DFT results

At the r2SCAN meta-GGA level, H in an interstitial position (H(i)) in C27W26 (Amm2, orthorhombic) shows a binding energy of one added H atom of 0.48 eV, a volume that one added H atom takes up of 0.7 Å³ and a change of the cell's net moment with one H atom added of 0.00 μB.
According to r2SCAN meta-GGA, H in an interstitial position (H(i)) in CaPtSn (Pnma, orthorhombic) has a binding energy of one added H atom of 0.15 eV, a volume that one added H atom takes up of 1.9 Å³ and a change of the cell's net moment with one H atom added of 0.00 μB.
At the r2SCAN meta-GGA level, H in an interstitial position (H(i)) in L12 FePd3 (Pm-3m, cubic) (remark: in a cell of 8 atoms) shows a binding energy of one added H atom of -0.07 eV and a volume that one added H atom takes up of 4.6 Å³.
At the r2SCAN meta-GGA level, H in an interstitial position (H(i)) in Be3MgN4Si (P2_1/m, monoclinic) (remark: in a cell of 36 atoms) shows a binding energy of one added H atom of -2.93 eV and a volume that one added H atom takes up of 4.0 Å³.
According to r2SCAN meta-GGA, H in an interstitial position (H(i)) in Eu4N4Zr (C2/m, monoclinic) has a binding energy of one added H atom of 1.08 eV, a volume that one added H atom takes up of -0.2 Å³ and a change of the cell's net moment with one H atom added of -1 μB.
At the r2SCAN meta-GGA level, H in an interstitial position (H(i)) in B4HfMo (Immm, orthorhombic) shows a binding energy of one added H atom of -2.14 eV, a volume that one added H atom takes up of 3.0 Å³ and a change of the cell's net moment with one H atom added of 0.00 μB.
At the r2SCAN meta-GGA level, interstitial H in OsBe5 (F-43m) shows a binding energy of one added H atom of -0.35 eV, a volume that one added H atom takes up of 3.2 Å³ and a change of the cell's net moment with one H atom added of 0.00 μB.
According to r2SCAN meta-GGA, H in an interstitial position (H(i)) in Mg5Sc (P3m1, trigonal) (remark: in a cell of 24 atoms) has a binding energy of one added H atom of 1.08 eV and a volume that one added H atom takes up of 1.5 Å³.
According to r2SCAN meta-GGA, H in an interstitial position (H(i)) in hafnium diarsenide (Pnnm, orthorhombic) (remark: in a cell of 48 atoms) has a binding energy of one added H atom of -0.79 eV and a volume that one added H atom takes up of 2.6 Å³.
According to r2SCAN meta-GGA, H in an interstitial position (H(i)) in La4N39Ti26 (C2/m, monoclinic) has a binding energy of one added H atom of 1.94 eV, a volume that one added H atom takes up of -0.6 Å³ and a change of the cell's net moment with one H atom added of 0.00 μB.
At the r2SCAN meta-GGA level, H in an interstitial position (H(i)) in Fe3Mn2Si3 (Cmcm, orthorhombic) shows a binding energy of one added H atom of -0.04 eV, a volume that one added H atom takes up of 0.0 Å³, a change of the cell's net moment with one H atom added of -0.76 μB and a net moment lost on adding one H atom of 0.76 μB.
At the r2SCAN meta-GGA level, H in an interstitial position (H(i)) in AlGaNi2 (Fm-3m, cubic) (remark: in a cell of 16 atoms) shows a binding energy of one added H atom of -0.90 eV and a volume that one added H atom takes up of 3.8 Å³.
At the r2SCAN meta-GGA level, H in an interstitial position (H(i)) in Ni6Pt5Ru (P4/mmm, tetragonal) shows a binding energy of one added H atom of -0.18 eV, a volume that one added H atom takes up of 3.4 Å³, a change of the cell's net moment with one H atom added of -0.05 μB and a net moment lost on adding one H atom of 0.05 μB.
At the r2SCAN meta-GGA level, H in an interstitial position (H(i)) in Pt9Rh3Y4 (Pm-3m, cubic) shows a binding energy of one added H atom of 0.64 eV, a volume that one added H atom takes up of 1.2 Å³ and a change of the cell's net moment with one H atom added of 6.68 μB.
At the r2SCAN meta-GGA level, H in an interstitial position (H(i)) in PbPt2Sm3Y2 (P-42m, tetragonal) (remark: 4f moments left out) shows a binding energy of one added H atom of 1.17 eV, a volume that one added H atom takes up of 0.3 Å³ and a change of the cell's net moment with one H atom added of -0.31 μB.
According to r2SCAN meta-GGA, interstitial H in CoNi5 (P4/mmm) has a binding energy of one added H atom of -0.21 eV and a volume that one added H atom takes up of 2.1 Å³.
According to r2SCAN meta-GGA, H in an interstitial position (H(i)) in La2Pd (C2/m, monoclinic) has a binding energy of one added H atom of 0.98 eV, a volume that one added H atom takes up of 3.9 Å³ and a change of the cell's net moment with one H atom added of -0.60 μB.
At the r2SCAN meta-GGA level, H in an interstitial position (H(i)) in Al5Ir3Li4 (Imm2, orthorhombic) shows a binding energy of one added H atom of -0.13 eV, a volume that one added H atom takes up of 4.0 Å³ and a change of the cell's net moment with one H atom added of 0.00 μB.
According to r2SCAN meta-GGA, H in an interstitial position (H(i)) in C5TaV4 (I4/m, tetragonal) has a binding energy of one added H atom of -1.41 eV, a volume that one added H atom takes up of 4.0 Å³ and a change of the cell's net moment with one H atom added of 0.00 μB.
At the r2SCAN meta-GGA level, H in an interstitial position (H(i)) in AlLiMo2N4 (Pnnm, orthorhombic) (remark: may include the filling of a band) shows a binding energy of one added H atom of -2.13 eV.
According to MS2, H in an interstitial position (H(i)) in NiY2Zn (Amm2, orthorhombic) (remark: in a cell of 8 atoms) has a binding energy of one added H atom of 0.79 eV and a volume that one added H atom takes up of 1.3 Å³.
According to r2SCAN meta-GGA, H in an interstitial position (H(i)) in OsPZr (P-62m, hexagonal) has a binding energy of one added H atom of -0.23 eV, a volume that one added H atom takes up of 5.2 Å³ and a change of the cell's net moment with one H atom added of 0.00 μB.
According to r2SCAN meta-GGA, H in an interstitial position (H(i)) in Al2GdO6Y (Pmn2_1, orthorhombic) has a binding energy of one added H atom of -3.39 eV, a volume that one added H atom takes up of 3.5 Å³ and a change of the cell's net moment with one H atom added of -1 μB.
At the r2SCAN meta-GGA level, interstitial H in Sc3HfAs4 (Pm-3m) shows a binding energy of one added H atom of -1.06 eV, a volume that one added H atom takes up of 2.8 Å³ and a change of the cell's net moment with one H atom added of 0.00 μB.